## NiAl2O4 (space group I41/amd), Ta substituting for Al, 1 in 8
PBEsol+DMFT results
highest long-lived on-site d-electron moment in the paramagnetic (PM) phase: 1.917 μB
maximum instantaneous local moment of a d shell: 1.944 μB

## P3Pd2Pt2Sr2 (space group I-4m2), (100) surface, 6.3 Å thin film
HSE06 results
remark: doubtful: it includes the strain energy of another functional's geometry
specific surface energy: 1.17 J m⁻²

## Au3Co2Hf3 (space group P-62m), point defect Pt_Au, on 1 of 9 sublattice sites
PBEsol results
D(E) averaged from about 0.4 eV below to about 0.4 eV above E_F: 0.640 states/eV per atom

## AlAuTa2 (space group P4mm), (110) surface, 8.0 Å thin film
WC results
D(E) averaged from about 0.2 eV below to about 0.2 eV above E_F: 0.783 states/eV per atom

## Al12As2GeP7Sb2 (space group P1), dopants far apart
HSE06 results
calculated maximum bandgap in the neighbourhood of the Fermi energy: 0.881 eV
calculated energy gap between occupied and unoccupied states: 0.000 eV

## HfTaNi6 (space group P-6m2), Al substituting for Ni (site 1 of 2), 1 in 18
PBEsol results
substitutional energy: 0.46 eV

## AuCaSb (space group P63mc), (10-10) surface, 12.1 Å thin film
HSE06 results
remark: doubtful: it includes the strain energy of another functional's geometry
specific surface energy: 0.78 J m⁻²

## Hf4Ni2PdPtSi4 (space group Pm)
LAK results
formation energy: -0.77 eV/atom

## CsLiCu2Br4 (space group I222)
MACE-MPA-0+D3(BJ) (machine-learned potential) results
volume per atom: 31.3 A^3/atom

## CuHfSc (space group P4/nmm)
N12 results
minimum optical phonon frequency ω_min at the Γ point (imaginary modes negative): 78.81 cm-1

## HfNbNiSi2 (space group C2/m), (010) surface, 5.7 Å thin film
r2SCAN+rVV10 results
D(E) averaged from about 0.2 eV below to about 0.2 eV above E_F: 0.789 states/eV per atom

## Bi2CdSn (space group I-42d), (110) surface, 9.5 Å thin film
PBEsol results
specific surface energy: 0.35 J m⁻²

## CuNb2O6 (space group P-1), (100) surface, 3.6 Å thin film
r2SCAN results
remark: not the ground state
specific surface energy: 0.66 J m⁻²

## RuIr3 (space group R-3m)
PET-OMat-S (machine-learned potential) results
volume per atom: 14.3 A^3/atom

## MoPdV2, film with its surfaces parallel to the (110) planes, about 11 Å thick, with zinc in place of the outermost palladium
PBEsol results
D(E) averaged from about 0.2 eV below to about 0.2 eV above E_F: 1.323 states/eV per atom

## Cr4Ga (space group I4/m)
PBEsol results
volume per atom: 11.6 A^3/atom

## BaGa2Mg5 (space group Immm), point defect V_Ba×, 32-atom supercell
HSE06 results
D(E) averaged from about 0.4 eV below to about 0.4 eV above E_F: 0.369 states/eV per atom

## AlGa2NP2 (space group I-4m2)
r2SCAN+D3(BJ) results
direction-averaged hole mass m_h (harmonic mean): 0.307 m_e

## MgCd3S3Se (space group Cm), (010) surface, 8.3 Å film
r2SCAN results
specific surface energy: 0.47 J m⁻²

## Co3Fe2Ge (space group P-3m1), (10-10) surface, 3.4 Å thin film
HISS results
remark: doubtful: the result may have an error that comes from the set-up or the analysis
maximum local spin moment: 3.259 μB

## AuMgSc2 (space group P4/mmm), point defect Mn_Mg, on 1 of 8 sublattice sites
HSE06 results
substitutional energy: 1.60 eV

## Sn3Sr2Zn6 (space group P31m), point defect V_Sn×, supercell size: 33 atoms, reference: pure elements
rMS-RPBEl results
remark: doubtful: it includes the strain energy of another functional's geometry
formation enthalpy: 0.81 eV

## SrPt2GaAl (space group I-4m2)
HSE06 results
D(E) averaged from about 0.4 eV below to about 0.4 eV above E_F: 0.379 states/eV per atom

## BeMg5S3Te3 (space group Cm)
AK13 results
calculated bandgap: 4.00 eV

## BaIr (space group R-3m)
r2SCAN results
remark: doubtful
D(E) averaged from about 0.4 eV below to about 0.4 eV above E_F: 0.790 states/eV per atom
spin polarisation near the Fermi level: -19.08 %

## ClNiO3Sr2 (space group P4/nmm), (100) surface, 5.7 Å thin film
PBEsol results
magnetization M: 0.19 μB/atom

## BaO6OsPb (space group C2)
HSE06 results
calculated bandgap: 0.95 eV

## CaPtH4 (space group Immm), (100) surface, 7.7 Å film
TM results
calculated bandgap: 1.97 eV

## ordered Ge0.5Si0.5O2 (space group P2221), point defect V_O× (next to 2 Si), 24-atom supercell
SCAN results
calculated maximum bandgap in the neighbourhood of the Fermi energy: 4.611 eV
calculated energy gap between occupied and unoccupied states: 4.611 eV

## Ba2MgO3 (space group C2/c), (001) surface, 6.2 Å film
MACE-MPA-0 (machine-learned potential) results
specific surface energy: 0.66 J m⁻²

## AlGa5InP7 (space group Imm2), point defect V_Ga× (site 1 of 5), supercell size: 28 atoms, reference: pure elements
r2SCAN results
remark: doubtful: it includes the strain energy of another functional's geometry
formation enthalpy: 4.92 eV

## Al2As2BInSb2 (space group P2)
HSE06 results
calculated bandgap: 0.25 eV